{"compound": "Hf₂Bi₄Cu₄O₈Se₃S", "space_group": "Amm2", "method": "r²SCAN", "remark": "doubtful: the cell and its end members may not have kept one structure", "enthalpy of mixing ΔH_mix from the I4/mmm end members Cu₂Bi₂HfO₄Se₂ and Cu₂Bi₂HfO₄S₂ [meV/atom]": 1.199}